Relaxed structures from a DFT study of the etch step (*N)2(*NH)Si(NH2) + HCl(g) → (*N)2(*NH)SiCl + NH3(g) (HCl replacing NH2) on β-Si3N4(0001) with 6.0 NH2 and 6.0 NH per nm²

They can include metastable forms and reference structures, such as a clean host or a free molecule. Learned potentials proposed many of the starting structures, and made any amorphous part.

A slab (ClH46N69Si45), relaxed in r2SCAN+rVV10 with the first 60 atoms held:
161
Lattice="13.1581 0 0 -6.5791 11.3953 0 0 0 25" pbc="T T F"
H 10.907 0.976 6
H 6.859 1.361 6
H 1.971 1.461 6
H 4.328 4.775 6
H 0.28 5.159 6
H 8.55 5.26 6
H -2.251 8.573 6
H 6.859 8.958 6
H 1.971 9.058 6
H 4.546 1.866 6.36
H -0.657 2.727 6.36
H 9.269 3.005 6.359
H -2.033 5.664 6.36
H 5.922 6.525 6.36
H 2.689 6.803 6.359
H 4.546 9.463 6.36
H -0.657 10.323 6.36
H -3.89 10.602 6.359
N 8.772 0 7.197
Si 10.487 0.212 7.197
Si 7.731 1.379 7.197
Si 1.52 2.207 7.197
N -0.203 2.392 7.197
N 4.609 2.426 7.197
N 8.752 2.779 7.197
N 2.193 3.798 7.197
Si 3.908 4.011 7.197
Si 1.152 5.177 7.197
Si 8.099 6.006 7.197
N -1.97 6.225 7.197
N 6.376 6.191 7.197
N 2.173 6.577 7.197
N -4.386 7.597 7.197
Si -2.672 7.809 7.197
Si 7.731 8.975 7.197
Si 1.52 9.804 7.197
N -0.203 9.989 7.197
N 4.609 10.023 7.197
N -4.406 10.375 7.197
N 4.386 0 8.649
N 10.985 1.02 8.649
N 1.97 1.372 8.649
N 6.783 1.406 8.649
Si 5.059 1.591 8.649
Si -1.152 2.42 8.649
Si 9.251 3.586 8.649
N -2.193 3.799 8.649
N 4.406 4.818 8.649
N 0.203 5.205 8.649
N 8.549 5.171 8.649
Si -1.52 5.389 8.649
Si 5.427 6.218 8.649
Si 2.672 7.384 8.649
N 4.386 7.597 8.649
N -2.173 8.617 8.649
N 1.97 8.969 8.649
N 6.782 9.003 8.649
Si 5.059 9.188 8.649
Si -1.152 10.017 8.649
Si -3.908 11.183 8.649
Si 10.49 0.197 10.1
Si 7.737 1.387 10.108
Si 1.507 2.207 10.109
N -0.219 2.388 10.09
N 4.621 2.414 10.098
N 8.753 2.794 10.09
N 2.193 3.799 10.121
Si 3.913 3.998 10.103
Si 1.163 5.188 10.1
Si 8.078 6.006 10.102
N -1.962 6.214 10.092
N 6.355 6.192 10.099
N 2.181 6.593 10.096
N 8.77 7.597 10.135
Si -2.67 7.794 10.083
Si 7.735 8.991 10.105
Si 1.509 9.803 10.103
N -0.218 9.983 10.096
N 4.619 10.007 10.097
N -4.395 10.387 10.102
N 2.192 11.391 10.12
Si -1.173 2.399 11.544
Si 9.248 3.607 11.542
Si -1.494 5.369 11.54
N -2.169 8.6 11.544
Si -1.164 10.021 11.547
N 4.39 0.005 11.63
N 10.976 1 11.55
N 1.95 1.383 11.567
N 6.806 1.412 11.568
Si 5.088 1.59 11.56
N 10.964 3.799 11.623
N 4.406 4.796 11.56
N 0.218 5.224 11.553
N 8.529 5.183 11.559
Si 5.404 6.203 11.56
Si 2.657 7.399 11.564
N 1.936 8.972 11.564
N 6.799 9.011 11.566
Si 5.074 9.185 11.563
Si -3.91 11.214 11.56
N 4.379 7.598 11.656
N -0.182 2.411 12.919
N 4.566 2.445 12.94
N 8.768 2.747 12.923
N -2.03 6.228 12.929
N 6.41 6.219 12.945
N 2.159 6.523 12.947
Si -2.731 7.77 12.923
N 4.56 10.056 12.941
N -4.368 10.303 12.933
Si 10.463 0.233 13.023
Si 1.504 2.208 13.05
Si 3.892 4.01 13.026
Si 1.144 5.145 13.022
Si 8.095 5.99 13.029
Si 7.722 8.98 13.035
Si 1.529 9.814 13.026
N -0.184 9.999 12.956
Si 7.739 1.395 13.053
N 2.194 3.79 13.149
N 8.755 0.001 13.158
N 8.761 7.595 13.206
H 9.513 2.713 13.618
H -0.546 3.036 13.634
H -2.479 5.589 13.586
H 2.917 6.47 13.628
H 6.062 6.881 13.637
H 4.148 9.428 13.629
H 4.46 1.832 13.744
H -0.589 10.596 13.678
H -3.891 10.615 13.777
H -0.981 8.557 14.277
N 10.876 1.133 14.43
N 4.319 4.904 14.439
N 0.153 5.043 14.424
N 8.673 5.178 14.44
N -1.991 8.478 14.447
N 6.74 8.93 14.448
N 2.072 8.989 14.437
N 1.737 1.439 14.555
N 6.945 1.568 14.553
H 6.355 2.386 14.629
H 8.397 4.214 14.572
H 5.295 5.101 14.601
H -0.537 5.743 14.633
H 1.823 8.021 14.573
H 6.047 9.656 14.56
H 1.234 0.57 14.674
H 11.84 1.327 14.654
H -2.255 9.451 14.796
H 6.467 0.807 15.022
H 2.647 1.322 14.985
H 0.573 4.641 15.249
H -2.155 7.837 15.22
H 10.319 0.944 15.251
H 3.863 4.586 15.284
H 8.554 5.704 15.295
H 7.235 8.755 15.311
H 2.036 9.521 15.295
Cl -2.224 11.205 15.586

A slab (H45N69Si45), relaxed in r2SCAN+rVV10 with the first 60 atoms held:
159
Lattice="13.1581 0 0 -6.5791 11.3953 0 0 0 25" pbc="T T F"
H 10.907 0.976 6
H 6.859 1.361 6
H 1.971 1.461 6
H 4.328 4.775 6
H 0.28 5.159 6
H 8.55 5.26 6
H -2.251 8.573 6
H 6.859 8.958 6
H 1.971 9.058 6
H 4.546 1.866 6.36
H -0.657 2.727 6.36
H 9.269 3.005 6.359
H -2.033 5.664 6.36
H 5.922 6.525 6.36
H 2.689 6.803 6.359
H 4.546 9.463 6.36
H -0.657 10.323 6.36
H -3.89 10.602 6.359
N 8.772 0 7.197
Si 10.487 0.212 7.197
Si 7.731 1.379 7.197
Si 1.52 2.207 7.197
N -0.203 2.392 7.197
N 4.609 2.426 7.197
N 8.752 2.779 7.197
N 2.193 3.798 7.197
Si 3.908 4.011 7.197
Si 1.152 5.177 7.197
Si 8.099 6.006 7.197
N -1.97 6.225 7.197
N 6.376 6.191 7.197
N 2.173 6.577 7.197
N -4.386 7.597 7.197
Si -2.672 7.809 7.197
Si 7.731 8.975 7.197
Si 1.52 9.804 7.197
N -0.203 9.989 7.197
N 4.609 10.023 7.197
N -4.406 10.375 7.197
N 4.386 0 8.649
N 10.985 1.02 8.649
N 1.97 1.372 8.649
N 6.783 1.406 8.649
Si 5.059 1.591 8.649
Si -1.152 2.42 8.649
Si 9.251 3.586 8.649
N -2.193 3.799 8.649
N 4.406 4.818 8.649
N 0.203 5.205 8.649
N 8.549 5.171 8.649
Si -1.52 5.389 8.649
Si 5.427 6.218 8.649
Si 2.672 7.384 8.649
N 4.386 7.597 8.649
N -2.173 8.617 8.649
N 1.97 8.969 8.649
N 6.782 9.003 8.649
Si 5.059 9.188 8.649
Si -1.152 10.017 8.649
Si -3.908 11.183 8.649
N 8.772 0 10.132
Si 10.493 0.2 10.102
Si 7.738 1.391 10.102
Si 1.506 2.208 10.102
N -0.219 2.392 10.095
N 4.617 2.413 10.095
N 8.76 2.792 10.095
N 2.193 3.798 10.132
Si 3.914 3.999 10.102
Si 1.159 5.189 10.102
Si 8.085 6.006 10.102
N -1.962 6.211 10.095
N 6.36 6.19 10.095
N 2.181 6.591 10.095
N -4.386 7.597 10.131
Si -2.665 7.797 10.101
Si 7.738 8.987 10.102
Si 1.506 9.805 10.102
N -0.219 9.988 10.095
N 4.618 10.01 10.095
N -4.398 10.389 10.095
N 4.386 0 11.649
N 10.99 1.003 11.556
N 1.952 1.376 11.556
N 6.795 1.42 11.556
Si 5.075 1.587 11.556
Si -1.163 2.408 11.556
Si 9.246 3.601 11.556
N -2.193 3.798 11.649
N 4.411 4.801 11.556
N 0.216 5.218 11.556
N 8.531 5.175 11.556
Si -1.504 5.385 11.556
Si 5.416 6.207 11.556
Si 2.667 7.4 11.556
N 4.386 7.597 11.649
N -2.168 8.599 11.556
N 1.953 8.974 11.556
N 6.795 9.016 11.556
Si 5.075 9.184 11.556
Si -1.163 10.005 11.556
Si -3.912 11.198 11.556
N -0.157 2.42 12.937
N 4.561 2.452 12.938
N 8.753 2.724 12.937
N 6.422 6.218 12.938
N -2.017 6.251 12.938
N 2.174 6.523 12.938
N -0.157 10.016 12.938
N 4.562 10.049 12.938
N -4.405 10.321 12.938
Si 10.477 0.227 13.019
Si 7.723 1.362 13.019
Si 1.537 2.209 13.019
Si 3.897 4.026 13.019
Si 1.144 5.161 13.019
Si 8.116 6.007 13.019
Si -2.682 7.824 13.019
Si 7.723 8.959 13.019
Si 1.538 9.806 13.019
N 8.773 0 13.185
N 2.193 3.799 13.184
N -4.386 7.597 13.184
H 4.141 1.819 13.618
H 9.508 2.683 13.62
H -0.498 3.095 13.621
H -2.434 5.617 13.62
H 2.931 6.479 13.62
H 6.082 6.895 13.62
H 4.146 9.416 13.62
H -3.648 10.277 13.62
H -0.499 10.691 13.62
N 10.918 1.128 14.427
N 6.72 1.293 14.425
N 2.099 1.377 14.426
N 4.337 4.927 14.427
N 0.143 5.092 14.427
N 8.677 5.174 14.426
N -2.241 8.725 14.427
N 6.722 8.89 14.427
N 2.098 8.974 14.427
H 1.788 0.426 14.561
H 11.899 1.329 14.562
H 6.047 2.036 14.554
H 8.361 4.224 14.56
H 5.317 5.131 14.564
H -0.525 5.838 14.559
H 1.785 8.023 14.562
H -1.261 8.926 14.563
H 6.056 9.636 14.56
H 10.485 0.806 15.281
H 7.207 1.078 15.283
H 2.042 1.912 15.281
H 3.901 4.61 15.281
H 0.637 4.88 15.282
H 8.613 5.71 15.281
H -2.675 8.402 15.28
H 7.218 8.677 15.281
H 2.039 9.509 15.281

A slab (ClH46N69Si45), relaxed in r2SCAN+rVV10 with the first 60 atoms held:
161
Lattice="13.1581 0 0 -6.5791 11.3953 0 0 0 25" pbc="T T F"
H 10.907 0.976 6
H 6.859 1.361 6
H 1.971 1.461 6
H 4.328 4.775 6
H 0.28 5.159 6
H 8.55 5.26 6
H -2.251 8.573 6
H 6.859 8.958 6
H 1.971 9.058 6
H 4.546 1.866 6.36
H -0.657 2.727 6.36
H 9.269 3.005 6.359
H -2.033 5.664 6.36
H 5.922 6.525 6.36
H 2.689 6.803 6.359
H 4.546 9.463 6.36
H -0.657 10.323 6.36
H -3.89 10.602 6.359
N 8.772 0 7.197
Si 10.487 0.212 7.197
Si 7.731 1.379 7.197
Si 1.52 2.207 7.197
N -0.203 2.392 7.197
N 4.609 2.426 7.197
N 8.752 2.779 7.197
N 2.193 3.798 7.197
Si 3.908 4.011 7.197
Si 1.152 5.177 7.197
Si 8.099 6.006 7.197
N -1.97 6.225 7.197
N 6.376 6.191 7.197
N 2.173 6.577 7.197
N -4.386 7.597 7.197
Si -2.672 7.809 7.197
Si 7.731 8.975 7.197
Si 1.52 9.804 7.197
N -0.203 9.989 7.197
N 4.609 10.023 7.197
N -4.406 10.375 7.197
N 4.386 0 8.649
N 10.985 1.02 8.649
N 1.97 1.372 8.649
N 6.783 1.406 8.649
Si 5.059 1.591 8.649
Si -1.152 2.42 8.649
Si 9.251 3.586 8.649
N -2.193 3.799 8.649
N 4.406 4.818 8.649
N 0.203 5.205 8.649
N 8.549 5.171 8.649
Si -1.52 5.389 8.649
Si 5.427 6.218 8.649
Si 2.672 7.384 8.649
N 4.386 7.597 8.649
N -2.173 8.617 8.649
N 1.97 8.969 8.649
N 6.782 9.003 8.649
Si 5.059 9.188 8.649
Si -1.152 10.017 8.649
Si -3.908 11.183 8.649
Si 10.492 0.199 10.101
Si 7.738 1.39 10.101
Si 1.507 2.206 10.107
N -0.22 2.389 10.095
N 4.619 2.417 10.091
N 8.759 2.792 10.095
N 2.192 3.799 10.127
Si 3.912 4.001 10.101
Si 1.16 5.188 10.101
Si 8.082 6.004 10.103
N -1.962 6.211 10.096
N 6.359 6.192 10.096
N 2.177 6.592 10.094
N -4.384 7.596 10.132
Si -2.667 7.795 10.089
Si 7.736 8.987 10.105
Si 1.508 9.803 10.102
N -0.219 9.991 10.094
N 4.614 10.008 10.093
N -4.393 10.385 10.101
N 2.191 11.393 10.128
Si -1.501 5.371 11.55
Si -1.164 10.025 11.547
N 4.388 0.01 11.64
N 10.981 1 11.555
N 1.956 1.38 11.561
N 6.796 1.42 11.555
Si 5.076 1.598 11.554
Si -1.163 2.398 11.557
Si 9.244 3.601 11.557
N 10.964 3.792 11.646
N 4.41 4.803 11.553
N 0.214 5.219 11.555
N 8.527 5.174 11.56
Si 5.41 6.209 11.558
Si 2.659 7.397 11.561
N 4.377 7.597 11.646
N -2.157 8.601 11.55
N 1.93 8.968 11.562
N 6.791 9.005 11.555
Si 5.072 9.181 11.554
Si -3.912 11.203 11.564
N -0.159 2.398 12.935
N 4.569 2.458 12.937
N 8.753 2.733 12.945
N -2.029 6.234 12.938
N 6.409 6.22 12.944
N 2.163 6.521 12.942
Si -2.73 7.781 12.943
N 4.544 10.044 12.928
N -4.393 10.304 12.928
Si 10.47 0.224 13.021
Si 7.723 1.374 13.022
Si 1.534 2.2 13.038
Si 3.896 4.028 13.019
Si 1.143 5.149 13.019
Si 8.097 5.998 13.026
Si 7.703 8.971 13.036
Si 1.532 9.807 13.026
N -0.183 10.036 12.964
N 8.76 0.002 13.176
N 2.194 3.796 13.163
N 8.759 7.595 13.169
H 4.143 1.822 13.612
H 9.51 2.684 13.626
H -0.512 3.044 13.639
H -2.498 5.598 13.587
H 2.925 6.466 13.618
H 6.084 6.901 13.633
H 4.15 9.412 13.623
H -0.443 10.831 13.56
H -3.938 10.549 13.804
H -1.172 9.067 14.141
N 10.907 1.12 14.429
N 6.711 1.275 14.413
N 4.319 4.934 14.424
N 0.141 5.052 14.418
N 8.685 5.197 14.437
N -2.031 8.555 14.438
N 6.716 8.891 14.438
N 2.076 8.971 14.427
N 2.102 1.44 14.459
H 6.032 9.632 14.51
H 11.891 1.286 14.586
H 6.024 1.997 14.567
H 8.382 4.246 14.596
H 5.291 5.154 14.581
H -0.576 5.742 14.564
H 1.811 8.006 14.553
H 1.855 0.532 14.829
H -2.68 9.198 15.013
H -1.756 7.824 15.089
H 2.345 2.053 15.223
H 10.457 0.805 15.278
H 7.165 1.002 15.273
H 3.862 4.645 15.278
H 0.592 4.777 15.278
H 8.605 5.752 15.279
H 7.305 8.912 15.271
H 2.046 9.489 15.294
Cl -3.832 10.098 16.219
